Simulation summary

compound	system	method	remark	¹⁷O quadrupole coupling C_Q (eQV_zz/h) [MHz]	EFG tensor asymmetry
amorphous InGaZnO4 of low density (4.75 g/cm³)	O atom (bonded to 1 In, 2 Ga and 1 Zn; to 2 Ga and 1 Zn without the defect; 3.72 Å from the defect) at an O vacancy (charge +2; the missing O was bonded to 2 In, 1 Ga and 1 Zn; nearest metals Ga at 2.1 Å, In at 2.2 Å, In at 2.7 Å, Zn at 2.9 Å and Ga at 3.1 Å)	r2SCAN	such values missed their lab check; a learned potential made the glass; includes a lasting rearrangement of the glass	-3.65	0.66